First-principles data

formula; symmetry; case; theory; remark; result
wurtzite gallium nitride; P63mc; V(Ga)–F(N) complex, charge +1, spin 1, about Cs symmetry, nucleus: Ga with 4 N at 1.93 to 1.94 Å, 1.93 Å from the atom with the most spin, mean of 2 alike; PBEsol on HSE06 geometries; the ground state is unsure; "nuclear quadrupole coupling constant (NQCC) of gallium-69 5.40 MHz; spin density integrated over the atom's Voronoi cell 0.003 electrons"
beta-Ga2O3; C2/m; vacancy of Ga, charge +1, spin 1, on the Ga site with 4 O at a mean 1.84 Å, about C1 symmetry, nucleus: Ga with 4 O at 1.80 to 1.99 Å, 6.39 Å from the atom with the most spin; PBEsol on HSE06 geometries; "a lower, rearranged state exists; the state is in doubt"; "nuclear quadrupole coupling constant (NQCC) of gallium-69 49.5 MHz; spin density integrated over the atom's Voronoi cell 0.000 electrons"
IGZO; P2/m; Zn(Ga)–Ga(Zn) complex, Ga and Zn ordered in rows, charge +1, spin 1/2, about C1 symmetry, nucleus: Ga with 4 O at 1.86 to 1.90 Å, part of the defect, 4.17 Å from the atom with the most spin; DFT-HSE06; -; "nuclear quadrupole coupling constant (NQCC) of gallium-69 11.5 MHz; η 0.45; spin density integrated over the atom's Voronoi cell 0.000 electrons"